DFT results

r2SCAN predicts that polar orthorhombic (Pca2_1) HfO2, Al on 6.25% of cation sites, Y on 6.25% of cation sites, compensating O vacancies on 3.12% of O sites (zero stress, single Hf28Al2Y2O62 SQS cell, homogeneous polarization switching with polar and spacer layers interchanged) (remark: the same calculation in r2SCAN+rVV10 missed its lab check; the polar phase is strongly distorted; real films switch at far lower fields) has a forward intrinsic coercive field (maximum-slope estimate from the switching path) of 8.9 MV/cm and an intrinsic coercive field for backward switching, from the steepest slope of the energy path of 4.4 MV/cm.
ωB97M-V/SMD//B3LYP-D4 with no outer waters predicts that [Pb(C3H4N2)(OH)(H2O)2]⁺(aq) (seesaw, singlet, ligand bound by 1 ring N, protonated at ring N; ligand, in any protonation state: imidazole) has a HOMO energy of -9.290 eV, a lowest virtual orbital energy εL (possibly a diffuse state) of 0.725 eV, a solvation free energy (continuum model) of -316.5 kJ/mol and a total dipole moment (COM origin) of 13.03 D.
r²SCAN+rVV10//rev-vdW-DF2 gives the surface reaction CF3CO_ads → CF3_ads + CO_ads over Rh(111) (remark: not checked against measurements; the slab's lower magnetic state isn't used) a reaction energy at infinite separation of the adsorbed species of -0.92 eV.
scalar-relativistic LDA gives an isolated pair of neutral Re and Pt atoms (lowest electronic state found, relative to the separate atoms) (remark: not checked against measurements) a pair potential V(r) at r = 0.45 Å of 7668.6 eV, a pair potential V(r) at r = 0.5 Å of 5369.4 eV, a pair potential V(r) at r = 0.6 Å of 2723.9 eV, a pair potential V(r) at r = 0.7 Å of 1493.5 eV, a pair potential V(r) at r = 0.8 Å of 853.4 eV and a pair potential V(r) at r = 0.9 Å of 501.0 eV.
harmonic transition-state theory on RPBE//rev-vdW-DF2 predicts that SiFI2* -> SiI2* + F* on δ-Ni2Si(100) with Ni termination, in the b < a < c setting (remark: a bond is so stretched that an adsorbate may be little more than its pieces) has a base-10 logarithm of the per-site reverse rate constant in s⁻¹ at 300 °C and unit coverages of 5.6.
r²SCAN+rVV10 gives polar orthorhombic HfO2 (space group 29) with cation-site Ba at 3.12% and compensating O vacancies on 1.56% of the O sublattice ((001)-oriented film at +3% biaxial strain, single Hf31BaO63 special quasirandom structure, lowest unconstrained polarization-switching path found for 32 formula units) a V‡ per cation site of 34.83 Å³ and a calculated band-gap energy (at the transition state) of 4.1 eV.
ωB97M-V//ωB97X-D3(BJ) gives the gas-phase dissociative ionization e⁻ + MoCpMe(CO) → MoCpMe⁺ + CO + 2 e⁻ (remark: not checked against measurements; a ground state's spin is unsure) a 0 K thermochemical limit for the reaction of 7.63 eV.
r²SCAN+rVV10 gives an O atom (in O3; bonded to 2 O) of reacted O3 (turned into CH3O3 (with CH3 from the slab, on Si)) on α-cristobalite SiO2(101) surface with 2.4 OSi(CH3)3 and 2.4 OH groups per nm² (surface coverage 0.61 nm⁻²) (remark: one of several forms of this termination; other products may be lower) a smallest bonded O–O distance of 1.41 Å, a maximum O–O bond length of 1.47 Å and a height z (z = 0 at the top heavy atom of the adsorbate-free surface) of -0.1 Å.
RPBE//r²SCAN+rVV10 predicts that the reaction 1/2 H2(g) → H(surface) on Ni(111) + 1.6 H/nm² (adsorbed on the bare surface) (lateral cell area of 0.62 nm²) (remark: r2SCAN+rVV10 missed its lab check) has an average reaction energy from zero to this coverage of -0.36 eV.
scalar-relativistic CCSD(T) gives an isolated system of one neutral potassium atom and one neutral iridium atom (state: lowest found, energy reference: free atoms) (remark: not checked against measurements; lacks spin-orbit coupling, which matters here) a pair potential V(r) at r = 1 Å of 140.1 eV, a pair potential V(r) at r = 1.1 Å of 87.83 eV, a pair potential V(r) at r = 1.2 Å of 55.49 eV, a pair potential V(r) at r = 1.3 Å of 34.84 eV, a pair potential V(r) at r = 1.4 Å of 21.52 eV and a pair potential V(r) at r = 1.5 Å of 12.97 eV.
CCSD(T)//ωB97X-D3(BJ) gives gaseous Ru(allyl)2 (name: bis(allyl)ruthenium) (remark: not checked against measurements; a ground state's spin is unsure) a vertical IP of 7.12 eV, an AIE of 6.65 eV and an adiabatic electron affinity of 1.17 eV.
B2GP-PLYP-D3(BJ)//ωB97X-D3(BJ) gives the electron-induced cleavage of a free PO(OH) molecule into neutral PO, the OH⁺ fragment ion and 2 outgoing electrons (remark: not checked against measurements) a 0 K thermochemical limit for the reaction of 17.59 eV.